According to PBEsol on r2SCAN+rVV10 geometries, a ferroelectric o-phase (Pca21) Hf0.5Zr0.5O2 (001) layer between two grounded Ti-terminated TiN (111) contacts (8 cation planes thick, ordered alloy, rock-salt TiN strained to fit the film, abrupt single-domain model, polarization counted from cubic fluorite, with 1/2 O added and 1/2 H added for each outermost cation at its top interface, polarized toward the top interface) (remark: not checked against measurements; the reference film became distorted at an interface; includes any change in the interface's reconstruction) has an energy change from the stoichiometric interface (relative to O2 and H2 at 0 K, uncorrected) of -5.84 eV per OH added.
According to PBEsol (partly with r2SCAN force constants) + T-matrix and Boltzmann transport, W on Ga's site in β-Ga2O3 [C2/m] (octahedral Ga site, charge +2, 1 unpaired electron, no free-carrier scattering, 1e20 defects/cm³, averaged over directions) (remark: the same calculation in r2SCAN missed its lab check on dopants that give free carriers; the defect's scattering is probably a little low; leaves out scattering by the defect's spin or reorientation; probably a little high, from the phonon mesh) has a reduction of the lattice thermal conductivity at 300 K of 22 % and an added thermal resistivity at 300 K of 17 m K/kW.
According to ωB97M-V//ωB97X-D3(BJ), the gas-phase dissociation Hf(NHMe)(NMe2)3 → Hf(NMe2)3 + NHMe (remark: not checked against measurements) has a bond dissociation energy at 0 K of 4.36 eV.
At the DLPNO-CCSD(T)/CBS//B3LYP-D4 plus ωB97M-V/SMD solvation level, the Si-C bond scission of SiF3-C2H5 by water in aqueous solution (cluster model of an as-made or plasma-exposed low-k film) (microsolvated by 3 additional waters, in pure water, associative channel) (remark: this method missed its lab check; the change with temperature is unreliable) shows a log10 of the Eyring rate per bond in s⁻¹ (80 °C, in pure water) of -12.4 and a log10 of the Eyring rate per bond in s⁻¹ (160 °C, in pure water) of -9.3.